Computed values

| formula | space group | case | functional | result |
|---|---|---|---|---|
| RhSnTe | P21/c | (110) surface, 8.8 Å film | DFT (r2SCAN) | electron affinity 4.8 eV |
| Pt2AgB | R3m | (11-20) surface, 6.0 Å film | DFT (r2SCAN) | mean distance to the nearest neighbour 2.224 Å; distance between the film's outermost nuclei 4.832 Å; shortest distance between two atoms 1.992 Å |